DFT results

At the PET-MAD (a learned potential) level, Sb hopping along Ge(for Si⁴⁺)-O-Sn(for Si⁴⁺) in amorphous SiO2, model A (across 18: Si-O-Si 132°) shows an E_form vs. the atom in crystalline Si of 1.17 eV and a final-state energy relative to the initial state of the hop of -0.571 eV.
According to PET-MAD (a learned potential), the Cu Σ5(210) grain boundary with C at interstitial site 2 has a per-defect segregation energy of -0.586 eV, a grain boundary formation energy of 0.314 J/m2 and an excess volume per unit area of 0.659 angstrom.
According to a tunnelling model on r2SCAN (VASP, unrelaxed), B_Si at the a-Ti0.50(Si,Ge)0.50/Si0.5Ge0.5 contact (sample 14, plane 4, site 1, neighbours: 2 Ge, 2 Si) has a log10 of the specific contact resistance in Ω cm² of -9.40.
At the LDA (CP2K, unrelaxed, minimal basis) level, a (10-14) grain boundary in Ru, second form, with C in hole 2 shows a specific GB resistivity γ of 0.323 fΩ m².
According to a tunnelling model on r2SCAN (VASP, relaxed), Ga_Ge in the film at the a-Ti0.50Ge0.50/Ge interface (sample 1, site 11, neighbors: 8 Ti, 1 Ge) has a log10 of the specific contact resistance in Ω cm² of -9.09.
According to r2SCAN (our DFT code, relaxing), a Σ11(332) GB in Cu with interstitial O (site 2) and substitutional S (compressed site) has a per-defect segregation energy of -0.575 eV, a grain boundary formation energy of 0.156 J/m2, an excess volume per unit area of 0.969 angstrom and a specific GB resistivity γ of 0.7428 fΩ m².
At the PET-MAD (a learned potential) level, the Ru (10-15) GB with C_i (site 1) + C_i (site 2) + S_Ru (tight site) shows a per-defect segregation energy of -1.14 eV, a grain boundary formation energy of 0.0378 J/m2 and an excess volume per unit area of 0.703 angstrom.
At the r2SCAN (VASP, relaxed, spin orbit: False) level, a-Ti0.50(Si,Ge)0.50/Si0.5Ge0.5 (contact sample 10, dopant: Sb on Ge, plane 4, site 3, NN: 2 Ge, 2 Si) shows a segregation energy relative to the bulk of -0.461 eV, a change in electron barrier height (ΔΦB,n) of -0.507 eV and a ΔV (doped − undoped) of 8.02 Å3.
According to LDA (SIESTA, unrelaxed, basis: double-ζ polarised), a Σ9(221) GB in Mo (model 2) has a specific GB resistivity γ of 0.8849 fΩ m².
At the PET-MAD (a learned potential) level, a Σ11(113) grain boundary in Ir with substitutional Si at the loose site shows a per-defect segregation energy of -0.0280 eV, a grain boundary formation energy of 0.419 J/m2 and an excess volume per unit area of 1.22 angstrom.
At the BEEF-vdW (Quantum ESPRESSO) level, O* on Ni_ML/Co/Ni(111) shows an adsorption energy E_ads of O at 1/4 monolayer of -2.02 eV, an O adsorption energy (θ = 1/4 → 1/2 ML) of -1.04 eV, an energy of adsorption of additional oxygen from 1/2 up to 1 monolayer coverage of 0.53 eV and a perpendicular O vibrational frequency at 1/4 ML of 490 cm^-1.
According to PET-MAD (a learned potential), Na hopping along O-As(for Si⁴⁺)-O in amorphous SiO2, model D (around 16: Si-O-Si 115° and 123°) has an E_form vs. the atom in crystalline Si of -4.77 eV and a final-state energy relative to the initial state of the hop of 0.173 eV.
According to PET-MAD (a learned potential, grain ang: 18, relaxed ang: 12), the Ir Σ5(210) grain boundary with P at interstitial site 1 has a per-defect segregation energy of -1.59 eV, a grain boundary formation energy of -0.113 J/m2 and an excess volume per unit area of 0.825 angstrom.
According to r2SCAN (VASP, free layers: 2, k points: 12, layers: 4), O on Al(111) under -4.8% strain has an adsorption energy E_ads of O at 1/4 monolayer of -4.51 eV, an O adsorption energy (θ = 1/4 → 1/2 ML) of -4.51 eV, an energy of adsorption of additional oxygen from 1/2 up to 1 monolayer coverage of -4.80 eV, a ΔWF at 1/4 ML coverage of 0.02 eV and a perpendicular O vibrational frequency at 1/4 ML of 433 cm^-1.
According to PET-MAD (a learned potential), a Σ = 19 (116) CSL boundary in Cu with its loosely packed atom missing has a per-defect segregation energy of -0.0792 eV, a grain boundary formation energy of 1.24 J/m2 and an excess volume per unit area of 0.519 angstrom.
At the PET-MAD (a learned potential, grain ang: 15, relaxed ang: 10) level, the Ir Σ7(123) GB with S interstitials at sites 1 and 2 shows a per-defect segregation energy of -1.37 eV and an excess volume per unit area of 1.36 angstrom.
At the HSE level, the Si⁰–Si³⁺–O diffusion step of silicon at the interface between (110)-oriented silicon and SiO2 (structural model G, entry 7, 2.42 Å Si–Si separation, 128° Si–O–Si angle) under a strain of -3.0% shows an E_form vs. the atom in crystalline Si of 3.13 eV, a final-state energy relative to the initial state of the hop of 0.0245 eV and a migration energy of 1.68 eV.
At the a tunnelling model on r2SCAN (our DFT code, on VASP's structure) level, substitutional Al_Si on the film side of the a-Ti0.50(Si,Ge)0.50/Si0.5Ge0.5 interface (wide sample 3, site 11, coordination: 7 Ti + 3 Si) shows a log10 of the specific contact resistance in Ω cm² of -9.06.
According to r2SCAN (our DFT code, on a learned potential's structure, mesh ang: 45), a (11-21)-plane grain boundary in elemental Ru has a grain boundary formation energy of 1.02 J/m2.
According to PET-MAD (a learned potential), O on the Au(111)-supported Pt monolayer with an interlayer of Ag has an adsorption energy E_ads of O at 1/4 monolayer of -2.77 eV, an O adsorption energy (θ = 1/4 → 1/2 ML) of -1.76 eV, an energy of adsorption of additional oxygen from 1/2 up to 1 monolayer coverage of -0.307 eV and a perpendicular O vibrational frequency at 1/4 ML of 346 cm^-1.
At the r2SCAN (VASP, free layers: 2, k points: 12, layers: 4) level, O* on Sc(0001) shows an adsorption energy E_ads of O at 1/4 monolayer of -6.77 eV, an O adsorption energy (θ = 1/4 → 1/2 ML) of -6.71 eV, an energy of adsorption of additional oxygen from 1/2 up to 1 monolayer coverage of -6.64 eV, a ΔWF at 1/4 ML coverage of -0.03 eV and a perpendicular O vibrational frequency at 1/4 ML of 277 cm^-1.
At the a tunnelling model on r2SCAN (VASP, unrelaxed) level, Al_Si at the a-Ti0.50Si0.50/Si contact (plane 2, site 1, 4 Si neighbours, sample 6) shows a log10 of the specific contact resistance in Ω cm² of -9.02.
At the HSE06 (VASP, on a learned potential's structure, mesh: 2) level, Si migration along C–O–Si⁴⁺ at the Si(001)/SiO2 interface (C substituting for Si²⁺, model A, crossing 19, ∠Si–O–Si = 144°) shows an E_form vs. the atom in crystalline Si of 1.29 eV and a final-state energy relative to the initial state of the hop of 2.18 eV.
According to CCSD(T) (PySCF, basis: jun-cc-pV(T+d)Z), the pathway for BF insertion into the H3C-SiH2F bond has an energy of reaction of -161.29 kJ mol⁻¹ and a singlet–triplet separation of the inserting reagent of 346.16 kJ mol⁻¹.